Calculated properties

compound & symmetry & method & remark & E$_f$ [eV atom⁻¹] \\
\hline
CaFeGe2 & Cmcm & PET-OMat-S (machine-learned potential) & doubtful: it relaxed to a cell whose proportions differ from the given one's by over 8% & -0.31 \\